| Formula | Space group | System | Functional | Result | experiment |
|---|---|---|---|---|---|
| VF3 | Fd-3m | - | r2SCAN+U | transport spin polarization for the optimal current direction 0.0 %; maximum altermagnetic spin splitting 0.00 eV; average altermagnetic spin splitting 0.000 eV; stabilization energy of the best altermagnetic state over the best non-altermagnetic state -15.2 meV per magnetic atom | - |
| strontium mercury fluoride (Sr₂HgF₆) | P6̄2m | - | G0W0@r2SCAN (with r2SCAN's spin-orbit coupling added) | computed spin-orbit-corrected G0W0 minimum direct gap 6.54 eV; lowest direct bandgap relative to the fundamental bandgap (one-shot GW with spin-orbit interaction) 0.23 eV | - |
| H₆ONa₂F₆ | C2/m | orbitals: F H Na O | r2SCAN+rVV10 | monolayer CBM O(p) fraction 0.0 % | - |
| niobium iodide (NbI₄) | Cmc2₁ | - | r2SCAN+rVV10 | theoretical density 5.52 g/cm³; energy above the lowest-energy combination of other phases -7 meV/atom; cohesive energy of the solid 3.09 eV atom⁻¹ | density 5.6 g/cm³ |
| europium titanium oxide (Eu₄Ti₃O₁₀) | I4/mmm | - | DFT (PBE) | E_f -3.11 eV atom⁻¹ | - |
| LaTcRh2Si2 | Cmmm | - | PET-MAD, harmonic (on a structure that the potential relaxed and DFT didn't) | wavenumber of the lowest-lying q = 0 optical phonon computed with an ML potential (negative for an unstable mode) 75 cm⁻¹; ML-potential frequency of the top Gamma-point phonon excluding the LO shift 417 cm⁻¹; minimum phonon frequency over cell-doubling q-points with a machine-learned interatomic potential (negative values denote imaginary frequencies) -102 cm⁻¹; wavenumber of the largest imaginary mode from a machine-learned force field (written as negative, 0 if absent) -102 cm⁻¹; maximum phonon frequency (machine-learning potential) 454 cm⁻¹ | - |
| LiFeTiO4 | P4122 | - | r2SCAN+U | theoretical density 4.01 g/cm³; energy above the lowest-energy combination of other phases 25 meV/atom | - |
| CoNa₂OTe | Ima2 | - | DFT (r2SCAN) | E_f -1.01 eV atom⁻¹ | - |
| Chevrel-phase Mo₆BaS₈ | - | - | DFT (PBEsol) | magnetic moment 0.00 Bohr magnetons per atom | - |
| α-cristobalite GeO₂ | - | - | DFT (PBE) | magnetic moment 0.00 Bohr magnetons per atom | - |
| Li-Ga-Sn compound LiGaSn | F4̄3m | - | DFT (PBE) | theoretical density 4.79 g/cm³; energy above the lowest-energy combination of other phases 30 meV/atom; cohesive energy of the solid 2.68 eV atom⁻¹; total density of states (TDOS) at EF 0.07 per eV per atom | - |
| niobium nickel boride (NbNiB) | Cmcm | - | DFT (r2SCAN) | incompressibility 255 GPa | - |
| Ca-Ni-Hg compound Ca₆NiHg₃ | Immm | - | DFT (r2SCAN) | mean atomic volume 28.8 A^3/atom | - |
| cesium lithium yttrium oxide (CsLi₂YO₃) | P6₃mc | - | DFT (r2SCAN) | magnetic moment 0.00 Bohr magnetons per atom | - |
| Fe₂OBr₄ | C2/m | - | r2SCAN+U+rVV10 | mean atomic volume 24.6 A^3/atom | - |
| Li₂MnO₆H₆ | P1 | - | r2SCAN+rVV10 | E_f -1.52 eV atom⁻¹ | - |